DFT results

Within r2SCAN on HSE06 geometries, a Mn interstitial defect in zinc-blende SiGe (F-43m) (an ordered alloy, charge +2, spin 5/2, about Td symmetry, nucleus: Mn with 4 Si at 2.51 to 2.52 Å and 6 Ge at 2.83 Å, part of the defect and with the most spin) (remark: transition-metal guests' couplings missed their lab check; the orbital term is left out, and may be large) is found to have an isotropic hyperfine constant a of ⁵⁵Mn of -47.9 MHz and an A_aniso(⁵⁵Mn) (A∥ = A_iso + 2A_aniso) of 0.00 MHz. Within TASK, interstitial H near the interface of Al2O3 on cation-terminated In0.5Ga0.5As(001) (0.6 Å into the amorphous Al2O3 from interface 1, the upper cation-terminated (001) face of In0.5Ga0.5As against Al2O3, bonded to 1 O at charge +1, bonded to 1 O at charge -1) (remark: one site in one model; shallow levels aren't counted) is found to have a stable charge state q for EF anywhere in the In0.5Ga0.5As band gap of 1 e.